Simulation summary

Formula, Case, Method, Remark, Result
gaseous InO(OH), name: hydroxooxoindium, ωB97M-V//ωB97X-D3(BJ), -, oxygen 2p content of the orbital vacated by vertical electron removal 91 %; indium 5p content of the orbital vacated by vertical electron removal 7 %; RMS radius of the orbital vacated by vertical ionization 1.1 Å
gaseous Cu(OH)(dmap), name: (1-dimethylamino-2-propoxo)(hydroxo)copper, ωB97M-V//ωB97X-D3(BJ), -, oxygen 2p content of the orbital vacated by vertical electron removal 73 %; copper 3d content of the orbital vacated by vertical electron removal 10 %; hydrogen 1s content of the orbital vacated by vertical electron removal 9 %; carbon 2p content of the orbital vacated by vertical electron removal 5 %; RMS radius of the orbital vacated by vertical ionization 1.4 Å
gaseous SnH3(OMe), name: trihydrido(methoxo)tin, ωB97M-V//ωB97X-D3(BJ), -, oxygen 2p content of the orbital vacated by vertical electron removal 74 %; hydrogen 1s content of the orbital vacated by vertical electron removal 20 %; carbon 2p content of the orbital vacated by vertical electron removal 4 %; RMS radius of the orbital vacated by vertical ionization 1.5 Å
gaseous SbOBr, name: bromooxoantimony, ωB97M-V//ωB97X-D3(BJ), -, oxygen 2p content of the orbital vacated by vertical electron removal 73 %; bromine 4p content of the orbital vacated by vertical electron removal 16 %; antimony 5s content of the orbital vacated by vertical electron removal 5 %; RMS radius of the orbital vacated by vertical ionization 1.7 Å
gaseous TaF4(OH), name: tetrafluoro(hydroxo)tantalum, ωB97M-V//ωB97X-D3(BJ), -, oxygen 2p content of the orbital vacated by vertical electron removal 82 %; fluorine 2p content of the orbital vacated by vertical electron removal 12 %; tantalum 5d content of the orbital vacated by vertical electron removal 4 %; RMS radius of the orbital vacated by vertical ionization 1.3 Å
gaseous BO2, name: boron dioxide, ωB97M-V//ωB97X-D3(BJ), -, oxygen 2p content of the orbital vacated by vertical electron removal 94 %; boron 2p content of the orbital vacated by vertical electron removal 5 %; RMS radius of the orbital vacated by vertical ionization 1.4 Å
gaseous BH2(OEt), name: ethoxyborane, ωB97M-V//ωB97X-D3(BJ), -, oxygen 2p content of the orbital vacated by vertical electron removal 40 %; hydrogen 1s content of the orbital vacated by vertical electron removal 37 %; boron 2p content of the orbital vacated by vertical electron removal 12 %; carbon 2p content of the orbital vacated by vertical electron removal 5 %; RMS radius of the orbital vacated by vertical ionization 1.6 Å
gaseous (CF3)2CHOH, name: hexafluoroisopropanol, ωB97M-V//ωB97X-D3(BJ), -, oxygen 2p content of the orbital vacated by vertical electron removal 62 %; fluorine 2p content of the orbital vacated by vertical electron removal 17 %; carbon 2p content of the orbital vacated by vertical electron removal 15 %; RMS radius of the orbital vacated by vertical ionization 1.6 Å
gaseous SnCl3(OiPr), name: trichloro(isopropoxo)tin, ωB97M-V//ωB97X-D3(BJ), -, oxygen 2p content of the orbital vacated by vertical electron removal 66 %; carbon 2p content of the orbital vacated by vertical electron removal 15 %; hydrogen 1s content of the orbital vacated by vertical electron removal 11 %; RMS radius of the orbital vacated by vertical ionization 1.5 Å
gaseous O2CH, name: the neutral radical of the formato ligand, ωB97M-V//ωB97X-D3(BJ), spin-contaminated, oxygen 2p content of the orbital vacated by vertical electron removal 81 %; hydrogen 1s content of the orbital vacated by vertical electron removal 16 %; RMS radius of the orbital vacated by vertical ionization 1.2 Å
gaseous MgCl(OH), name: chloro(hydroxo)magnesium, ωB97M-V//ωB97X-D3(BJ), -, oxygen 2p content of the orbital vacated by vertical electron removal 65 %; chlorine 3p content of the orbital vacated by vertical electron removal 34 %; RMS radius of the orbital vacated by vertical ionization 2.1 Å
gaseous WO2F2, name: difluorodioxotungsten, ωB97M-V//ωB97X-D3(BJ), -, oxygen 2p content of the orbital vacated by vertical electron removal 98 %; RMS radius of the orbital vacated by vertical ionization 1.6 Å